DFT results

Calculations on InGa₁₂AlN₁₄ (Pmc2₁) with HSE06 yield a calculated VBM–CBM gap of 2.96 eV.